DFT results

Within HSE06 hybrid DFT, an Y dopant on a Sr site (Y_{Sr}) in tetragonal Sr3Ni4Cu4 (I-42m) (1 of 9 replaced) (remark: doubtful: the average over energy may be far from the value at the Fermi level itself, and can even change the other way) is found to have a density of states within about 0.4 eV of the Fermi level of 0.210 states/eV per atom. Within r2SCAN-L, a neutral Sb-on-Pd antisite (site 1 of 4) in Nb2Pd9Sb (P4/mmm) (24-atom cell) is found to have a density of states within about 0.4 eV of the Fermi level of 0.694 states/eV per atom. Within mBEEF, SrMgZnGe2 (I-4m2) is found to have a density of states within about 0.4 eV of the Fermi level of 0.281 states/eV per atom. rhombohedral Na3SmBr6 (R-3) was studied in DFT (PBEsol), where its density of states within about 0.4 eV of the Fermi level equals 0.640 states/eV per atom, its spin polarisation near the Fermi level equals 98.49 % and its largest spin moment on one atom equals 5.205 μB.